First-principles data

hybrid DFT (HSE06) gives modified spinel Mg2SiO4 a calculated band-gap energy of 6.6 eV. Experiment gives Mg2SiO4 (forsterite, olivine, Pnma) a band gap of 8.8 eV (approximate).
an optimally tuned hybrid with spin-orbit coupling predicts that tetragonal BiScSnO6 (P42nm, #102) has a calculated band-gap energy of 2.8 eV.
DFT (r2SCAN) predicts that Ca4IrGa12 (Im-3m) has a calculated band-gap energy of 0.0 eV.
hybrid DFT (HSE06) gives cubic Mn4GaSe8 (F-43m, #216) a calculated band-gap energy of 0.0 eV.